{"formula": "ordered Hf0.5Zr0.5S3", "case": "two-dimensional (2D) nanosheet", "xc": "GGA-PBE", "remark": "doubtful: it includes the strain energy of another functional's geometry", "mixing energy relative to isostructural ZrS3 and HfS3 sheets [meV per atom]": -0.065}